First-principles data

Q: What does r2SCAN+rVV10 give for tetragonal K₂PtBr₄ in P4/mmm, tetragonal (T/K = 300)?
A: The median mean free path of heat-carrying phonons is 9.5 nm, the κ-weighted median phonon speed is 1.3 km/s and the κ-weighted median phonon relaxation time is 7.2 ps.

Task: estimate the r2SCAN+rVV10 result for trigonal GaGeAsS in P3m1, trigonal.
Answer: phonon free energy at 50 K 36 meV/atom, phonon free energy at 100 K 32 meV/atom, phonon free energy at 200 K 14 meV/atom, phonon free energy at 298 K -14 meV/atom, phonon free energy at 600 K -141 meV/atom and phonon free energy at 1000 K -369 meV/atom

Q: What does DFT-r2SCAN give for Y5Ge2O12 in C2/m?
A: The mean on-site interatomic force constant (IFC) for Y is 194 N/m, the mean on-site interatomic force constant (IFC) for Ge is 317 N/m and the mean on-site interatomic force constant (IFC) for O is 185 N/m.

Task: estimate the DFT-r2SCAN result for monoclinic ordered Ba₁.₅Sr₀.₅NF in Cm, monoclinic.
Answer: effective longitudinal optical phonon frequency 43 meV

Q: What does HSE06+SOC give for p-type conduction in tetragonal CsRb₂PdF₅ in P4/mbm, tetragonal (remark: The holes are so heavy that they may hop rather than move in bands, which the calculation assumes)?
A: The thermopower at 300 K for a doping level of 1e+18 cm⁻³ is 797 μV/K, the thermopower at 300 K for a doping level of 1e+19 cm⁻³ is 598 μV/K, the thermopower at 300 K for a doping level of 1e+20 cm⁻³ is 400 μV/K and the thermopower at 300 K for a doping level of 1e+21 cm⁻³ is 202 μV/K.

Q: What does DFT-r2SCAN give for Bi2NbO5F in Pca21?
A: The static dielectric constant is 92.7.

Q: What does DFT-r2SCAN give for rhombohedral Zn₂Sc₂O₅ in R3m, rhombohedral (T/K = 300)?
A: The lattice thermal conductivity along the a axis within a single 100 nm grain is 8.9 W/(m K), the κ_L ∥ b (within one 100 nm grain) is 8.9 W/(m K) and the lattice contribution to the thermal conductivity along c within one grain of size 100 nm is 3.7 W/(m K).

Task: estimate the r2SCAN+U result for orthorhombic La₃CoO₆ in Cmc2₁, orthorhombic (T/K = 300).
Answer: median mean free path of heat-carrying phonons 42 nm, κ-weighted median phonon speed 2.5 km/s and κ-weighted median phonon relaxation time 12 ps

Task: estimate the HSE06+SOC result for electrons as charge carriers in orthorhombic Ba₃ThSe₇ in Imm2, orthorhombic.
Answer: thermopower at 600 K for a doping level of 1e+18 cm⁻³ -595 μV/K, thermopower at 600 K for a doping level of 1e+19 cm⁻³ -397 μV/K, thermopower at 600 K for a doping level of 1e+20 cm⁻³ -201 μV/K and thermopower at 600 K for a doping level of 1e+21 cm⁻³ -32 μV/K

Q: What does DFT-r2SCAN give for beta-La₂WO₆?
A: The phonon free energy at 50 K is 60 meV/atom, the phonon free energy at 100 K is 58 meV/atom, the phonon free energy at 200 K is 46 meV/atom, the phonon free energy at 298 K is 27 meV/atom, the phonon free energy at 600 K is -71 meV/atom and the phonon free energy at 1000 K is -256 meV/atom.

Q: What does r2SCAN+rVV10 give for monoclinic ZrSe₂S in P2₁/m, monoclinic (T/K = 300)?
A: The median mean free path of heat-carrying phonons is 13 nm, the κ-weighted median phonon speed is 2.2 km/s and the κ-weighted median phonon relaxation time is 5.5 ps.

Task: estimate the DFT-r2SCAN result for K2NiF4-type Rb2MgF4 in I4/mmm (remark: without LO-TO splitting).
Answer: top zone-centre optical mode 428 cm-1

Q: What does r2SCAN+U give for rutile MoO2 in P42/mnm?
A: The square root of the c-axis mean-square displacement (MSD) of Mo at 298 K is 0.048 Å, the u_rms,⊥c(Mo, 298 K) is 0.053 Å, the square root of the c-axis mean-square displacement (MSD) of O at 298 K is 0.065 Å and the u_rms,⊥c(O, 298 K) is 0.072 Å.

Q: What does r2SCAN+U give for tetragonal Cs₂KMnF₆ in I4/mmm, tetragonal?
A: The square root of the c-axis mean-square displacement (MSD) of Cs at 298 K is 0.134 Å, the u_rms,⊥c(Cs, 298 K) is 0.134 Å, the square root of the c-axis mean-square displacement (MSD) of K at 298 K is 0.111 Å, the u_rms,⊥c(K, 298 K) is 0.112 Å, the square root of the c-axis mean-square displacement (MSD) of Mn at 298 K is 0.097 Å and the u_rms,⊥c(Mn, 298 K) is 0.094 Å.

Task: estimate the HSE06+SOC result for electrons as charge carriers in triclinic Ba(AsF₆)₂ in P1, triclinic.
Answer: thermopower at 300 K for a doping level of 1e+18 cm⁻³ -477 μV/K, thermopower at 300 K for a doping level of 1e+19 cm⁻³ -282 μV/K, thermopower at 300 K for a doping level of 1e+20 cm⁻³ -112 μV/K and thermopower at 300 K for a doping level of 1e+21 cm⁻³ -22 μV/K

Q: What does DFT-r2SCAN give for hexagonal MoO₃ in P6₃, hexagonal?
A: The NLO coefficient d_powder is 33.6 pm/V, the largest nonlinear optical coefficient d with fundamental and second harmonic polarised in the same direction is 41.8 pm/V and the Miller δ is 0.337 pm/V.